DFT results

compound	system	theory	remark	result
aqueous-phase Ge–H bond breaking induced by OH⁻ in the Ge(GeH3)2(SiH3)–H cluster representing SiGe	with 3 extra water molecules treated explicitly, 1 mol L⁻¹ etchant, direct pathway involving no adduct	ωB97M-V/SMD//B3LYP-D4	this method missed its lab check; no saddle was found, so a constrained structure stands in for it	electronic energy of the first transition state relative to the separated reactants (Ge-O forms and Ge-H breaks) 71.0 kJ/mol
aqueous GeH3-SiH3 + F⁻ reaction (Ge–Si cleavage, SiGe cluster model)	with 3 extra water molecules treated explicitly, 1 mol L⁻¹ etchant, direct pathway involving no adduct	ωB97M-V/SMD//B3LYP-D4	this method missed its lab check; no saddle was found, so a constrained structure stands in for it	electronic energy of the first transition state relative to the separated reactants (Ge-F forms and Ge-Si breaks) 106.6 kJ/mol; electronic energy of the second transition state (formation of the Ge–O bond) with respect to the isolated reactants 108.7 kJ/mol
hydrolytic cleavage in water of the silicon–fluorine bond on a halogen-etched silicon surface modeled as a Si(SiH3)3–F cluster	6 additional explicit water molecules, pure water, associative mechanism	ωB97M-V/SMD//B3LYP-D4	this method missed its lab check; no saddle was found, so a constrained structure stands in for it	electronic energy of the first saddle point (Si–O bond formation) measured from the separated reactants -13.2 kJ/mol
aqueous reaction GeH3-OH + HF2⁻ (Ge–O bond scission)	extra explicit waters: 3, etchant: 1 M, mechanism: associative	ωB97M-V/SMD//B3LYP-D4	this method missed its lab check; no saddle was found, so a constrained structure stands in for it	relative electronic energy of TS1 (Ge–F formation and H transfer, separated reactants set to zero) 10.6 kJ/mol; electronic energy of the second saddle point (Ge-O breaking) relative to the separated-reactant asymptote -23.0 kJ/mol